r²SCAN+rVV10 on rev-vdW-DF2 geometries run on clean copper (111) surface, ordered monolayer of the thiol C12H10S (R-SH → RS* + ½ H2, R = biphenyl-4-yl), 5.21 molecules per nm², 2 per cell (remark: not checked against measurements) finished: work function of the surface without the monolayer = 4.97 eV